Q: What does DD-RSH-CAM give for Ca2MnO3 [P-3m1, #164]?
A: The calculated largest E_g near the Fermi energy is 5.479 eV, the calculated highest occupied to lowest unoccupied eigenvalue gap is 5.479 eV and the highest spin magnetic moment among all atomic sites is 4.667 Bohr magnetons.

Task: estimate the DD-r²SCANH result for the V_{S}⁰ defect (6-fold site) in Cs2BaSn2S4 [C2/m, #12] (27 atoms per supercell).
Answer: calculated largest E_g near the Fermi energy 1.547 eV and calculated highest occupied to lowest unoccupied eigenvalue gap 1.547 eV